Computed values

amorphous In-Ga oxide (In:Ga = 1:1), O atom (bonded to 1 In and 2 Ga at 1.84 to 2.11 Å), defect-free, quenched sample 4; HSE06 on r2SCAN geometries (remark: such values missed their lab check; a learned potential made the glass); nuclear quadrupole coupling constant C_Q of ¹⁷O: 6.95 MHz
planar-constrained hexagonal h-AlN with 41.7% of the cations replaced by Sc, in-plane cell vectors of the wurtzite phase's (0001) plane scaled by -1% biaxial strain, one special quasi-random Al28Sc20N48 cell; DFT (LDA) (remark: the same calculation in HSE06 missed its lab check); calculated electronic band gap (counting any defect levels): 1.05 eV
bilayer of α-In2Se3-type In2S3 (fourfold side up) on α-In2Se3-type In2S3 (fourfold side down) sliding from AbBcA BaCcB to AbBcA CbAaC stacking, atomic planes listed from the bottom, A/B/C for anions and a/b/c for cations; DFT (LDA) (remark: the same calculation in r2SCAN+rVV10 missed its lab check; a layer's own planes slip at some shifts, so it may keep its form only by symmetry); width of a shear stacking boundary according to the Frenkel-Kontorova model: 3.24 nm
bare TiN(100), reaction Ru(EtCp)(dmpd) → C14H19Ru* + H* (by C-H scission, with the H going to the surface's N; Ru(EtCp)(dmpd) = (2,4-dimethylpentadienyl)(ethylcyclopentadienyl)ruthenium), 1.16 nm² cell; RPBE//r2SCAN+rVV10 (remark: not checked against measurements); reaction energy with the products still adsorbed, referenced to the separated reactants: 1.42 eV
HfO2 (space group P42/nmc), B on Hf's site; hybrid DFT (HSE06) (remark: the host's gap may be too narrow; not checked against measurements); charge-state transition level (3+/2+) referenced to the VBM: 1.48 eV; charge-state transition level (3+/2+) under the CBM: 4.83 eV
an isolated pair of neutral Na and In atoms, lowest electronic state found, head-on collision, by centre-of-mass energy; scalar-relativistic Hartree-Fock (remark: not checked against measurements); distance of closest approach r0 at E = 1000 eV: 0.509 Å; distance of closest approach r0 at E = 3000 eV: 0.3385 Å
cobalt substituting for aluminum at the (211) twin boundary in θ-CuAl2, one Al atom replaced by solute per 0.74 nm² of GB, 0.9 Å from the boundary plane; DFT (r2SCAN) (remark: not checked against measurements); E_seg relative to a substitutional site in bulk CuAl2 (negative if bound): -0.44 eV
an adlayer of CHC on Al/Sc-terminated Al3Sc(111), 1.16 nm² cell; optB88-vdW//rev-vdW-DF2 (remark: not checked against measurements; the surface itself rearranges; at best metastable in rev-vdW-DF2; lies above a mixture of thinner and denser layers in rev-vdW-DF2; may be far too high, as forms that rebuild the surface were set aside); E_form per adsorbate (mean, 7.7 nm⁻², reference states CH4(g), H2(g)): 3.24 eV
SiH3* on Cl-precovered Rh(111), 7.0 Cl nm⁻², surface cell area 1.01 nm²; RPBE//rev-vdW-DF2 (remark: the same calculation in rev-vdW-DF2 missed its lab check on clean surfaces; an adsorbed state may be short-lived); E_form using SiH4 gas and H2 gas as references: -0.12 eV
an isolated pair of neutral P and Ba atoms, lowest electronic state found, relative to the separate atoms; scalar-relativistic CCSD(T) (remark: not checked against measurements; less sure, as one determinant describes the pair poorly); potential energy of interaction with the atoms 1.6 Å apart: 15.38 eV
Ca1 Hg3 (space group P63/mmc), crystal structure from r2SCAN; r2SCAN with spin–orbit coupling + Boltzmann transport with a constant mean free path (remark: the same calculation in r2SCAN missed its lab check); apparent carrier density 1/(e·abs(⟨RH⟩)) at 295 K: 2.85 ×10²² cm⁻³; Hall mobility per nm of mean free path at 295 K: 1.43 cm²/(V s)
RuAl(110) (clean surface), Si atom (in C3H9OSi; bonded to O and 3 C) of reacted SiMe3(OMe) (split into C3H9OSi (on Al and Ru) and CH3 (on Al and Ru)), θ = 1.00 nm⁻²; PBEsol ΔSCF on r2SCAN+rVV10 geometries (remark: not checked against measurements; other products may be lower); core-level Si 2p3/2 binding-energy shift (relative to Si bonded to O and 3 C in gaseous SiMe3(OMe), after adding the adsorbate-free surface's work function): -0.54 eV